First-principles data

formula, space group, system, method, remark, highest Γ-point phonon frequency [cm-1]
tetragonal Sc₅Ir₄Ga, "P4/mmm, no. 123", -, PET-OMat-S (machine-learned potential), without LO-TO splitting, 325
Ag8Cu, C2/m, -, PET-OMat-S (machine-learned potential), without LO-TO splitting, 176
tetragonal Ca₃Fe₂O₅F₂, "I4/mmm, no. 139", -, MACE-MPA-0 (machine-learned potential), without LO-TO splitting, 672
Sr3PtAl2InPb2, Amm2, -, PET-OMAD-S (machine-learned potential), without LO-TO splitting, 284
cubic La₂CdS₄, "Fd-3m, no. 227", -, DFT-PBEsol, without LO-TO splitting, 300
rhombohedral Al₃S₂, "R-3m, no. 166", -, DFT (LDA), without LO-TO splitting, 355
tetragonal Ba₂AgLiTe₂F₂, "P-4m2, no. 115", -, SevenNet-l3i5 (machine-learned potential), without LO-TO splitting, 272
In8P4As3Sb, P3m1, -, GFN1-xTB (tight binding), without LO-TO splitting, 349
hexagonal Ti₂WCu₆, "P6/mmm, no. 191", -, EAM (force field), without LO-TO splitting, 257
PbHg3TeSe3, Cm, -, PET-OMat-S+D3(BJ) (machine-learned potential), without LO-TO splitting, 172
hcp Ni, "P6₃/mmc, no. 194", (10-10)-plane biaxial strain: -2%, MEAM (force field), without LO-TO splitting, 336
CoPdNi5, Imm2, -, EAM (force field), without LO-TO splitting, 298
tetragonal Mg₄Sc₂N, "I4/mmm, no. 139", -, PET-OMat-S (machine-learned potential), without LO-TO splitting, 595
Cd4HgZnSe6, P3m1, -, SG4, without LO-TO splitting, 221
orthorhombic CoGaAl₂, "Cmcm, no. 63", -, PET-OMat-S (machine-learned potential), without LO-TO splitting, 395
rock-salt ZrN, Fm-3m, -, vdW-DF, without LO-TO splitting, 458
orthorhombic C₃H₂₀N₄S₁₀, "Fmm2, no. 42", at a pressure of 1 GPa, MACE-MPA-0+D3(BJ) (machine-learned potential), without LO-TO splitting, 3110
triclinic Y₄AlIn₃O₁₂, "P-1, no. 2", -, MACE-MPA-0 (machine-learned potential), without LO-TO splitting, 621
cubic Cu₇Ag, "Fm-3m, no. 225", -, DFT-HSE06, without LO-TO splitting, 242
CdSnO3, R32, on the lattice of ZnSnO3, DFT-PBEsol, without LO-TO splitting, 739
tetragonal BiSO, "I4/mmm, no. 139", -, DFT (LDA), without LO-TO splitting, 501
Sr2TiOsO6, Fm-3m, -, DFT-HSE06, without LO-TO splitting, 831
orthorhombic Fe₃PtMn₄, "Pmmm, no. 47", -, PET-OMat-S (machine-learned potential), without LO-TO splitting, 286
monoclinic Au₂Al₂SeTe₃, "C2, no. 5", -, SevenNet-0 (machine-learned potential), without LO-TO splitting, 318
cubic Cd₃In, "Pm-3m, no. 221", (001)-plane biaxial strain: +1.6%, WC, without LO-TO splitting, 129
hexagonal YZnPb, "P6₃/mmc, no. 194", -, PET-OMAD-S (machine-learned potential), without LO-TO splitting, 190
Hg3ZnS3Te, Pm, -, MACE-MPA-0 (machine-learned potential), without LO-TO splitting, 251
orthorhombic MnCu₅, "Cmmm, no. 65", -, MACE-MPA-0 (machine-learned potential), without LO-TO splitting, 224
hexagonal CaInSn, "P6₃/mmc, no. 194", -, DFT-HSE06, without LO-TO splitting, 218
WMn2AlB4, Pmmm, -, DFT-HSE06, doubtful; without LO-TO splitting, 877
tetragonal LiLa₂CuO₂S₂, "P-4m2, no. 115", -, SevenNet-l3i5 (machine-learned potential), without LO-TO splitting, 471
cubic HfOS, "P2₁3, no. 198", "under uniaxial strain of +3% in the [001] direction, other dimensions fixed", DFT-PBEsol, without LO-TO splitting, 578